Simulation summary

| crystal | space group | case | method | remark | result |
|---|---|---|---|---|---|
| the reaction Al(CH3)F2* → Al(CH3)F* + F* on Al-terminated Ni2Al3(10-11) | - | - | harmonic transition-state theory on RPBE//rev-vdW-DF2 | - | log₁₀ of the forward rate constant k_f (s⁻¹) at 200 °C 8.5; log₁₀ of the forward rate constant k_f (s⁻¹) at 300 °C 9.4; log₁₀ of the forward rate constant k_f (s⁻¹) at 400 °C 9.9; log10 of the reverse rate constant in s⁻¹ at 300 °C, per site at unit coverages 11.8; reactive sticking coefficient at 300 °C (log10) 0.0 |
| *CHCCHCCHO + *O → *CHCCHCCO + *OH on Rh(100) | - | - | rev-vdW-DF2 | this method missed its lab check | activation barrier with respect to the separately adsorbed reactants 1.34 eV |
| α-cristobalite SiO2(101) with 4.9 single silanols per nm² | - | band of the O-H stretch of hydrogen-bonded OH bonded to Si (one mode per cell) at the reacting site before the step O-MoCl4* + BEt3 → O-MoEtCl3* + BEt2Cl (earlier: MoCl5 binds at O-H and loses Cl as HCl), 1.6 nm² cell | rev-vdW-DF2 | not checked against measurements | IR intensity per cell with the field normal to the surface 85 km/mol |
| MFM capacitor at V = 0 (film: Pca21 Hf0.5Zr0.5O2 (001), both electrodes: W (110)) | - | 8 cation planes thick, ordered alloy, bcc W strained to fit the film, abrupt single-domain model, polarization counted from cubic fluorite, polarized from bottom to top, with one added H atom between cation planes 3 and 4 from the bottom, one per 79 Å², neutral cell, planes counted from the interface that the polarization points away from | r²SCAN+rVV10 | not checked against measurements | g(E_F) for cation layer 1 0.12 per eV per cation; g(E_F) for cation layer 2 0.0074 per eV per cation; g(E_F) for cation layer 3 0.00041 per eV per cation; g(E_F) for cation layer 4 3.1e-05 per eV per cation; g(E_F) for cation layer 5 5.8e-05 per eV per cation; g(E_F) for cation layer 6 0.00064 per eV per cation |
| a bilayer of SnSSe (S-Sn-Se from the bottom) on SnS2 in AbC AbC stacking | - | sites lettered from the bottom, anions in capitals, strained to a common lattice | HSE06 on r²SCAN+rVV10 geometries | not checked against measurements | computed electronic band gap 1.64 eV |
| Si | - | complex of Ga on a lattice site and Zn on a lattice site (Ga_Si–Zn_Si), net spin 1 μB at charge 0 and 0 μB at charge -1 | DD-r²SCAN | depends on the cell's size; such values missed their lab check | photoluminescence linewidth at 0 K for recombination of a conduction-band electron with the defect in charge state 0 0.11 eV; luminescence band width at 0 K for capture of a hole by the defect with charge -1 0.05 eV |
| amorphous oxide with a metal composition of In:Ga:Zn = 3:1:1 | - | O atom (bonded to 2 In and 1 Ga at 1.85 to 2.12 Å), defect-free, quenched sample 6 | HSE06 on r²SCAN geometries | such values missed their lab check; a learned potential made the glass | NQCC C_Q for ¹⁷O 5.45 MHz |
| the aqueous conversion of [Cu(C4H4O4)(H2O)]⁻ (distorted T-shaped, singlet, ligand bound by 2 carboxyl O) to [Cu(C4H4O4)(H2O)2]⁻ (T-shaped, singlet, ligand bound by 1 carboxyl O) | - | balanced by liquid water; ligand, in any protonation state: succinate | ωB97M-V/SMD//B3LYP-D4 with no outer waters | not checked against measurements | standard Gibbs energy change at 25 °C 16.4 kJ/mol |
| amorphous Ga-Zn-O with Ga:Zn = 1:1 | - | nearest metal to an H on metal at interstitial H (charge -1) | HSE06 ΔSCF on r²SCAN geometries | not checked against measurements; a learned potential made the glass; without the cell's charged background, about 0.2 eV higher per unit of positive charge; some sites aren't minima in HSE06; some sites include a lasting rearrangement of the glass; most sites probably have a lower form | Zn 2p core-level shift (CLS) averaged over 25 Zn sites and referenced to the mean Zn binding energy in the defect-free film -0.10 eV; minimum Zn 2p core-level shift (CLS) across 25 Zn sites, referenced to the mean Zn binding energy in the defect-free film -0.63 eV; Zn 2p chemical shift with respect to the average Zn 2p binding energy in the defect-free film, highest of 25 sites where that atom is zinc 0.51 eV; average Zn 2p BE shift for the 17 sites with 3 O and 1 H nearest neighbors (vs. the Zn mean in the defect-free film) 0.01 eV; average Zn 2p BE shift for the 8 sites with 4 O and 1 H nearest neighbors (vs. the Zn mean in the defect-free film) -0.32 eV |
| amorphous In-Ga-Zn oxide (In:Ga:Zn = 1:4:1) | - | O atom (bonded to 1 In and 2 Ga; 3.78 Å from the defect) at an O vacancy (charge 0; the missing O was bonded to 3 Ga; nearest metals Ga at 1.5 Å, Ga at 1.6 Å, Ga at 2.6 Å, Ga at 3.5 Å and Zn at 3.5 Å) | HSE06 on r²SCAN geometries | such values missed their lab check; a learned potential made the glass | NQCC C_Q for ¹⁷O 5.32 MHz |
| wurtzite CdS | P63mc, hexagonal | Pb atom occupying a Cd lattice site (Pb_Cd) | DD-RSH-CAM | - | photoluminescence linewidth at 300 K for recombination of a conduction-band electron with the defect in charge state +1 0.40 eV |
| thermal ALD of Ti5Si3 on Si/Ti-terminated Ti5Si3(0001) from TiCpCl3, then SiH4 | - | doses: 10 Pa for 2 s then 100 Pa for 10 s, with 5 s purges | a mean-field microkinetic model on optB88-vdW//rev-vdW-DF2 (worse than guessing on published processes) | this model missed its lab check; the model has no sink for the precursor's carbon, so any that stays limits growth; no growth of Ti5Si3, with solid SiC favoured; that may be false, as this functional puts deposition too far uphill | net Si atom uptake per ALD cycle at 300 °C 0.00 atoms/nm²; net Ti atom uptake per ALD cycle at 300 °C 0.00 atoms/nm²; net Si atom uptake per ALD cycle at 400 °C 0.00 atoms/nm²; net Ti atom uptake per ALD cycle at 400 °C 0.00 atoms/nm² |